DFT results

[hybrid DFT (HSE06)] Li2BiSbS4 (P2/m): calculated smallest direct band-gap energy E_g,dir = 1.68 eV